Calculated properties

β-Si₃N₄(0001) with 6.0 NH₂/nm² and 6.0 NH/nm², band of the scissor of NH2 bonded to Si (the lower in wavenumber of 2 such; one mode per cell) at the reacting site after the step N-H* + N-Hf(NH2)3* → (N)2Hf(NH2)2* + NH3 (earlier: HfCl4 binds at N-H and loses Cl as HCl, then NH3 replaces the grafted group's Cl with NH2, releasing HCl (three times)), in-plane cell area of 1.5 nm² by PBEsol (remark: not checked against measurements; the product may have lower forms) -> IR intensity per cell with the field normal to the surface 25 km/mol
hydroxylated (101) face of α-cristobalite SiO₂ with 4.9 OH nm⁻² present as single silanols, band of the Hf-N stretch of N bonded to two C and Hf (mixed with the rock of CH3 bonded to C; the highest in wavenumber of 3 such; one mode per cell) at the reacting site after the step O-H* + Hf(NEtMe)4 → O-Hf(NEtMe)3* + HNEtMe, in-plane cell area of 1.6 nm² by r2SCAN+rVV10 (remark: not checked against measurements; the product may have lower forms) -> IR intensity per cell with the field normal to the surface 2.2 km/mol
otherwise H-terminated Si(110), band of the Si-H stretch of SiH bonded to three Si (the lower in wavenumber of 2 such; one mode per cell) at the reacting site after the step SiH3CH3(g) → SiH3* + CH3* (at two bonded surface atoms (bare Si and bare Si)), in-plane cell area of 1.3 nm² by PBEsol (remark: not checked against measurements; the product may have lower forms) -> IR intensity per cell with the field normal to the surface 5.8 km/mol
hydroxylated monoclinic HfO₂(-111) with terminal and bridging OH densities of 2.3 and 2.3 nm⁻² respectively, band of the symmetric In-C stretch of CH3 bonded to In (one mode per cell) at the reacting site after the step O-H* + InMe3 → O-InMe2* + CH4, in-plane cell area of 1.3 nm² by rev-vdW-DF2 (remark: not checked against measurements; the product may have lower forms) -> IR intensity per cell with the field normal to the surface 17 km/mol
clean Mo(110) surface, band of the scissor of NH2 bonded to Mo and N (one mode per cell) at the reacting site after the step N2H4 → NHNH2* + H* (N2H4 dissociates at a bond to H), in-plane cell area of 1.1 nm² by rev-vdW-DF2 (remark: not checked against measurements; the product may have lower forms) -> IR intensity per cell with the field normal to the surface 19 km/mol
bare Ru(0001), band of the antisymmetric W-F stretch of F bonded to Ru and W (the lower in wavenumber of 2 such; one mode per cell) at the reacting site after the step WF6 → WF5* + F*, 1.0 nm² cell by r2SCAN+rVV10 (remark: not checked against measurements; the product may have lower forms) -> IR intensity per cell with the field normal to the surface 0.1 km/mol
half a monolayer of O in threefold-hollow sites on W(110), 2×1, band of the C-H stretch of CH3 bonded to N (the lower in wavenumber of 2 such; one mode per cell) at the reacting site after the step SiMe3(NMe2) → SiMe3* + NMe2*, in-plane cell area of 1.1 nm² by PBEsol (remark: not checked against measurements; the product may have lower forms) -> IR intensity per cell with the field normal to the surface 2.9 km/mol
OH-terminated amorphous InGaZnO₄ (6.9 OH nm⁻²), band of the O-H stretch of OH bonded to two Zn (one mode per cell) at the reacting site before the step O-H* + AlMe3 → O-AlMe2* + CH4, in-plane cell area of 1.2 nm² by PBEsol (remark: not checked against measurements; one small patch, and a learned potential made the glass) -> IR intensity per cell with the field normal to the surface 15 km/mol